Simulation summary

[r²SCAN] ordered Cs₀.₅Rb₀.₂₅Na₀.₂₅O (C2, #5): magnetic moment = 0.00 μB/atom
[r2SCAN+rVV10] Ba2ScAlTe4Se (Cmc21): magnetic moment = 0.00 μB/atom